[RPBE//r2SCAN+rVV10] clean (2×2)-reconstructed InP(111)A surface, neutral Si atom on In's site, 1.80 nm² cell (remark: r2SCAN+rVV10 missed its lab check; may include the trapping of the dopant's carrier): ΔE_seg, 5th atomic layer → surface layer (< 0 if favourable) = -0.22 eV, third-atomic-layer segregation energy referenced to the fifth atomic layer (negative if exothermic) = -0.25 eV
[HSE06-D3(BJ)//r2SCAN+rVV10] clean GaAs(111)A-2×2, neutral B atom on Ga's site, 1.66 nm² cell (remark: r2SCAN+rVV10 missed its lab check): ΔE_seg, 5th atomic layer → surface layer (< 0 if favourable) = 0.00 eV, third-atomic-layer segregation energy referenced to the fifth atomic layer (negative if exothermic) = -0.14 eV